{"formula": "IrAlF6", "sg": "R-3", "xc": "DFT (r2SCAN)", "theoretical smallest direct gap [eV]": 2.878}
{"formula": "Zn3Cd3Mg2O8", "sg": "Pm, #6", "xc": "hybrid DFT (HSE06)", "lattice constant a [Å]": 5.451, "lattice constant b [Å]": 3.362, "lattice constant c [Å]": 11.74}